First-principles data

compound, functional, remark, log10 of the high-pressure-limit rate constant (cm³ molecule⁻¹ s⁻¹) at 100 °C, log10 of the high-pressure-limit rate constant (cm³ molecule⁻¹ s⁻¹) at 200 °C, log10 of the high-pressure-limit rate constant (cm³ molecule⁻¹ s⁻¹) at 300 °C, log10 of the high-pressure-limit rate constant (cm³ molecule⁻¹ s⁻¹) at 400 °C
the gas-phase protolysis Ti(N(CH3)2)4 + CH3CH(CH3)OH → Ti(CH3CH(CH3)O)(N(CH3)2)3 + HN(CH3)2, transition-state theory with Eckart tunneling on PBE0-D3(BJ)//ωB97X-D3(BJ), "the same calculation in ωB97M-V missed its lab check on rates; overstated, as the saddle lies below the reactants", -15.4, -15.6, -15.7, -15.7